Ir1 K1 S2 [R-3m] | GW (G0W0 from HSE06) | theoretical E_gap 2.45 eV